Calculations on B on the N site in In2Sr4N [I41/amd, tetragonal] (substituted fraction x = 1/4) with GGA-PBEsol (remark: doubtful: a missing or small moment may come from starting with too little spin, or none) yield a substitution energy E_sub of 4.62 eV.

Calculations on Si on the Al site in Al3U [Pm-3m, cubic] (substituted fraction x = 1/24) with MACE-MPA-0 (machine-learned potential) (remark: not the ground state) yield a substitution energy E_sub of -0.40 eV.